{"formula": "tetragonal Cs2HgGeSe4", "sg": "I-42m", "case": "uniaxial ε_[110] = -3.6%, ε⊥ = 0", "xc": "r²SCAN50+SOC", "calculated smallest direct gap [eV]": 4.697}
{"formula": "NaLi2N9", "sg": "C2/m", "xc": "SevenNet-l3i5 (machine-learned potential)", "mean atomic volume [Å³ per atom]": 12.6}
{"formula": "tetragonal RbLiTe", "sg": "P4/nmm", "xc": "DFT (PBEsol)", "heat of formation [eV per atom]": -1.06}
{"formula": "trigonal Ca2MgS3", "sg": "P-3m1", "xc": "hybrid DFT (HSE06)", "calculated bandgap [eV]": 3.58}
{"formula": "rhombohedral Li2MgZnH6", "sg": "R3", "xc": "vdW-DF2", "hole eff. mass (directional harmonic avg.) [m_e]": 2.518, "frequency of the highest optical mode at Γ in the computed cell [cm⁻¹]": 1455}
{"formula": "TiRu2P2", "sg": "I4/mmm", "xc": "DFT (r2SCAN)", "electronic density of states near the Fermi level (within about 0.2 eV) [states/eV per atom]": 0.502, "direction-averaged Drude plasma frequency [eV]": 4.371, "basal-plane Drude plasma energy ħω_p [eV]": 3.853, "ħω_p,c [eV]": 5.255, "⟨ρλ⟩ (orientational average) [10⁻¹⁶ Ω m²]": 12.51, "basal-plane ρλ [10⁻¹⁶ Ω m²]": 15.05}
{"formula": "BaSr2ZnSi2O8", "sg": "P-3m1", "case": "-1.5% biaxial strain in the (11-20) plane", "xc": "TM", "calculated smallest direct gap [eV]": 4.858}
{"formula": "orthorhombic BaSi2", "sg": "Pnma", "case": "-3% uniaxial strain along [010], other dimensions held", "xc": "MVS", "calculated bandgap [eV]": 1.13, "experiment": "unstrained BaSi2 (orthorhombic, BaSi2 type, Pnma): band gap 1.3 eV (300 K, indirect; one of two listed values)"}
{"formula": "orthorhombic In3Ga3As2P4", "sg": "Pmm2", "xc": "DFT (r2SCAN)", "lowest q = 0 optical phonon frequency ν_opt (minus sign if imaginary) [cm⁻¹]": 47.61, "Tr(κL)/3 at 300 K [W/mK]": 21.06, "average lattice thermal conductivity of the isotopically pure crystal at 300 K [W/mK]": 21.29}
{"formula": "monoclinic Ag4Ti2SeSTe4", "sg": "Cm", "xc": "BEEF-vdW", "calculated bandgap [eV]": 0.30}
{"formula": "Ca4PI5", "sg": "C2/m", "xc": "PET-OMat-S (machine-learned potential)", "heat of formation [eV per atom]": -1.65}
{"formula": "rhombohedral CsReCl6", "sg": "R-3", "xc": "DFT (r2SCAN)", "length of lattice vector a [Å]": 9.442, "lattice constant c [Å]": 8.922, "mass density [g/cm³]": 3.846, "average distance from each atom to its closest neighbor [Å]": 2.486}
{"formula": "SrAg2SnSi", "sg": "I4mm", "xc": "PET-OMAD-S (machine-learned potential)", "mean atomic volume [Å³ per atom]": 22.0}
{"formula": "monoclinic CdHg3Zn2Se6", "sg": "Cm", "xc": "DFT (r2SCAN)", "frequency of the highest optical mode at Γ in the computed cell [cm⁻¹]": 215.8, "E_mix (ref. Hg2ZnSe3 and Cd2ZnSe3, both P3m1) [meV/atom]": 1.611}
{"formula": "tetragonal TiTa", "sg": "P4/mmm", "xc": "DFT (r2SCAN)", "mean atomic volume [Å³ per atom]": 17.4}
{"formula": "orthorhombic Cu2Ag3", "sg": "Immm", "case": "in the Au2Ag3 lattice", "xc": "DFT (r2SCAN)", "calculated bandgap [eV]": 0.00}
{"formula": "rhombohedral Mg3AlGaS6", "sg": "R3m", "xc": "BLYP", "remark": "doubtful: the gap is so narrow that the bands may be inverted", "conduction-band effective mass [m_e]": 0.35}
{"formula": "orthorhombic Ti6Nb3NiPd2", "sg": "Cmmm", "case": "sheared by +2.25% between the [100] and [001] axes", "xc": "PET-OMat-S (machine-learned potential)", "lowest q = 0 optical phonon frequency ν_opt (minus sign if imaginary) [cm⁻¹]": 64.89}
{"formula": "LaScSe2O2", "sg": "Aea2", "xc": "r²SCAN+D3(BJ)-ATM", "remark": "doubtful: the cell and its end members may not have kept one structure", "E_mix (ref. ScSeO and LaSeO, both Cmce) [meV/atom]": 56.34}
{"formula": "MnCoNi4", "sg": "Pmm2", "xc": "PET-OMat-S (machine-learned potential)", "remark": "without LO-TO splitting", "maximum zone-center phonon frequency (no LO-TO splitting) [cm⁻¹]": 270}
{"formula": "orthorhombic Cs3Li2Br5", "sg": "Imm2", "xc": "DFT (r2SCAN)", "hole eff. mass (directional harmonic avg.) [m_e]": 1.179}
{"formula": "tetragonal ZrPt2Ag", "sg": "P4/mmm", "xc": "DFT (PBEsol)", "heat of formation [eV per atom]": -0.73}
{"formula": "monoclinic BaAg2TiF8", "sg": "P2/m", "xc": "PET-MAD-S 1.6 (machine-learned potential)", "mean atomic volume [Å³ per atom]": 15.8}
{"formula": "anti-ReO3 cuprous nitride", "case": "biaxial ε∥ = +0.75%, (001) plane", "xc": "DFT (PBEsol)", "lowest q = 0 optical phonon frequency ν_opt (minus sign if imaginary) [cm⁻¹]": 90.86}
{"formula": "hexagonal GdCuO2", "sg": "P6_3/mmc", "xc": "hybrid DFT (HSE06)", "K0 [GPa]": 120}
{"formula": "eta-trimanganese dinitride", "case": "ε_biax = +3% in the (001) plane, all other strains zero", "xc": "hybrid DFT (HSE06)", "magnetic moment per atom [μ_B/atom]": 0.00}
{"formula": "orthorhombic Ru3AuAl4", "sg": "Pmmm", "xc": "r²SCAN+SOC", "mean atomic volume [Å³ per atom]": 13.7}
{"formula": "rock-salt cadmium(II) sulfide", "xc": "QSGW", "calculated bandgap [eV]": 1.53, "experiment": "CdS (greenockite, P63mc): band gap 2.4 eV"}
{"formula": "hexagonal Sr2NiCuSb2", "sg": "P-6m2", "xc": "MACE-MPA-0 (machine-learned potential)", "K0 [GPa]": 49}
{"formula": "ilmenite sodium metaniobate", "case": "biaxial ε∥ = +1%, (0001) plane", "xc": "DFT (r2SCAN)", "lowest q = 0 optical phonon frequency ν_opt (minus sign if imaginary) [cm⁻¹]": 165.9, "average electronic part of the relative permittivity": 3.751, "polarization-averaged long-wavelength refractive index": 1.937, "birefringence Δn (ne − no)": -0.391}
{"formula": "monoclinic KTl2InBr4", "sg": "P2/m", "case": "biaxial ε∥ = -2.4%, (100) plane", "xc": "DFT (PBEsol)", "mean atomic volume [Å³ per atom]": 34.5}
{"formula": "alpha-tungsten monocarbide", "xc": "SevenNet-0 (machine-learned potential)", "lowest q = 0 optical phonon frequency ν_opt (minus sign if imaginary) [cm⁻¹]": 402.2}